Calculated properties

Within r2SCAN0, Ba24 Ca1 O32 Sr7 (R3m) is found to have a net spin moment of 0.00 μ_B/atom.
Ag2InTe3 (C2/m) was studied in r2SCAN+rVV10, where its net spin moment equals 0.00 μ_B/atom.
Within derived from r2SCAN, and from the RPA on the lowest face (on RPBE's orbitals, with r2SCAN's relaxation), B2 Ba1 Pd8 Y1 (P6/mmm) is found to have a Gb/γ_s with b the interatomic spacing and γ_s from the RPA of 9.6.
Within DFT (r2SCAN), ZrCoZn (Imma) is found to have a net spin moment of 0.29 μ_B/atom.
Nb6FeRh (Pm-3) was studied in r2SCAN+rVV10, where its maximum local magnetic moment equals 2.62 μB, its magnetic polarization J equals 0.00 T, its abs((N_↑ − N_↓)/(N_↑ + N_↓)) at E_F equals 0.00 % and its ferromagnetic stabilization energy relative to the lowest competing magnetic order equals -179 meV per magnetic atom.
O8 Si1 Sn6 (P6_3mc) was studied in DFT (r2SCAN), where its ρ_calc equals 5.24 g/cm3, its formation energy with respect to competing phases equals 45 meV per atom and its cohesive energy equals 4.81 eV per atom.
Be1 O3 Zn2 (Imm2) was studied in DFT (r2SCAN), where its ρ_calc equals 5.23 g/cm3, its formation energy with respect to competing phases equals 63 meV per atom and its cohesive energy equals 4.54 eV per atom.
Within DFT (r2SCAN), the (010) surface of MnZn13 (C2/m) (remark: perhaps lowered by a distortion) is found to have a surface energy of 0.97 J/m^2.